Simulation summary

Within LAK on r²SCAN geometries, an In atom (neighbours O at 2.06, 2.08, 2.10 and 2.16 Å; nearest metal Ga at 3.19 Å; 4.06 Å from the defect) at an O vacancy (charge +1; the missing O was bonded to 1 In, 1 Ga and 1 Zn; nearest metals Ga at 1.7 Å, Zn at 2.0 Å, In at 2.1 Å, In at 3.2 Å and Zn at 3.5 Å) in non-crystalline In–Ga–Zn oxide with [In]:[Ga]:[Zn] = 2:3:1 (remark: not checked against measurements; a learned potential made the glass; the isotropic part lacks core polarization; this form is never the stable one in HSE06) is found to have an A_iso(¹¹⁵In) of 192 MHz, a principal value of A(¹¹⁵In) with the smallest magnitude of 188 MHz, a middle eigenvalue of the In-115 hyperfine matrix (ordered by magnitude) of 188 MHz and a ¹¹⁵In HFCC (largest-magnitude principal component) of 199 MHz.